- Ta2As4O15 (P21), (10-2) surface: r²SCAN surface energy 0.7 J/m²
- tetragonal BaSr₂SiO₅(1 0 1) (I4/mcm, #140): r²SCAN surface energy 1.0 J/m²
- sodalite-type Sr₄Al₆O₁₂Se(2 1 1): r²SCAN surface energy 1.3 J/m²
- Ru2B3 (P63/mmc), (11-22) surface: LDA surface energy 3.4 J/m²
- cubic La₃₂PN₃₁(2 1 0) (Pm3̄m, #221): r²SCAN surface energy 0.8 J/m²
- triclinic Ag₈Hg₄NiGe₃O₁₆(0 1 1) (P1, #1): r²SCAN (remark: may be polar) surface energy 0.5 J/m²
- monoclinic Hf₃FeGe₃(0 0 1) (C2/m, #12): r²SCAN surface energy 1.6 J/m²
- tetragonal LaMn₂Si₂(1 0 4) (I4/mmm, #139): r²SCAN surface energy 1.3 J/m²
- inverse Heusler Fe₂NiGa(1 1 1): r²SCAN surface energy 2.2 J/m²
- tetragonal FeCo₂Al₄(2 1 3) (I4/mmm, #139): RPBE surface energy 1.9 J/m²
- NbXe8I7F56 (I4), (103) surface: r²SCAN+rVV10 (remark: perhaps lowered by a distortion) surface energy 0.1 J/m²
- tetragonal SrAg₉Zn₂(1 1 2) (I4₁/amd, #141): PBEsol surface energy 1.0 J/m²
- LiSrAs (Pnma), (210) surface: r²SCAN surface energy 0.7 J/m²
- chalcopyrite silver aluminium diselenide(1 0 2): r²SCAN+rVV10 surface energy 0.6 J/m²
- Zn15TcO16 (Cm), (20-1) surface: r²SCAN surface energy 1.1 J/m²
- orthorhombic SrBiO₂(NO₃) (Cmcm, #63), (1 5 0)-oriented surface: r²SCAN surface energy 0.5 J/m²